First-principles data

DFT-r2SCAN predicts that the P impurity in a Σ7 [-111](321) symmetric tilt boundary of FCC Ir (Ir-site substitution, solute areal density 3.62 nm⁻²) (remark: the solute changed the boundary's structure) has a closest P-Ir approach of 2.33 Å, a net Bader charge of the P solute atom of 0.25 e and a dilation normal to the GB plane relative to the clean GB of 0.00 Å.